Q: What does r2SCAN+rVV10 give for tetragonal barium tin phosphide (BaSnP) (P4/nmm)?
A: The bulk modulus is 40 GPa.

Q: What does r2SCAN+rVV10 give for rhombohedral sodium erbium yttrium selenide (Na₄ErY₃Se₈) (R3̄m)?
A: The hole mass (in the ab plane) is 0.57 m_e and the hole mass (along c) is 2.7 m_e.

Q: What does DFT-r2SCAN give for monoclinic Ca₂Co₂Ge₂C (C2/m)?
A: The elastic constant (C44) is 66.5 GPa, the elastic constant (C55) is 44.1 GPa, the elastic constant (C66) is 47.1 GPa, the elastic constant (C15) is 2.6 GPa, the elastic constant (C25) is 5.7 GPa and the elastic constant (C35) is -18.5 GPa.

Q: What does DFT-r2SCAN give for tetragonal La-Co-Cu compound La₄CoCu₃ (P4/mmm)?
A: The volume is 23.9 Å³ per atom.

Q: What does DFT-HSE06 give for monoclinic Na₂HfSeS₂ (C2/m)?
A: The calculated band gap is 2.84 eV.

Task: estimate the DFT-r2SCAN result for monoclinic Pd-Pt-In compound Pd₂Pt₃In₂ (C2/m).
Answer: permittivity at 633 nm (ε1) -6.6 and permittivity at 633 nm (ε2) 17

Task: estimate the DFT-r2SCAN result for hexagonal strontium nickel arsenide (SrNiAs) (P6̄m2).
Answer: colour CIELAB (L*) 73, colour CIELAB (a*) -11, colour CIELAB (b*) 23 and colour CIELAB (C*) 26

Q: What does DFT-r2SCAN give for hexagonal Sc-Zr-Al compound Sc₂ZrAl₆ (P6/mmm)?
A: The quadrupole coupling size (Zr) is 39.2 MHz, the highest NQR line (Zr) is 11.8 MHz, the field gradient Vzz (Al) is 1.90 ×10²¹ V/m², the field gradient's asymmetry (Al) is 0.01, the quadrupole coupling size (Al) is 6.72 MHz and the highest NQR line (Al) is 2.02 MHz.